Simulation summary

[r2SCAN] Ge3SiO8 (Cmmm): density = 5.789 g/cm³, mean distance to the nearest neighbour = 1.828 Å
[PBE] PtCo3Ge2Si2 (Amm2): density = 9.191 g/cm³, mean distance to the nearest neighbour = 2.403 Å, lattice constant a = 3.521 Å, lattice constant b = 5.921 Å, lattice constant c = 9.936 Å, mean distance from the Co site to its first shell of neighbours = 2.562 Å